Simulation summary

[PBEsol on HSE06 geometries] wurtzite aluminum nitride, sulfur–silicon defect pair (S_N–Si_Al), charge +1, spin 1/2, about Cs symmetry, nucleus: Al with 4 N at 1.88 to 1.94 Å, 2.65 Å from the atom with the most spin, mean of 2 alike: e²qQ/h of ²⁷Al = 3.51 MHz, spin density integrated over the atom's Voronoi cell = 0.073 electrons
[PBEsol on HSE06 geometries] sapphire (alumina), technetium substituting for aluminum (Tc_Al), charge +2, spin 1, about C1 symmetry, nucleus: Al with 6 O at 1.84 to 1.96 Å, 3.32 Å from the atom with the most spin: e²qQ/h of ²⁷Al = -2.10 MHz, spin density integrated over the atom's Voronoi cell = 0.007 electrons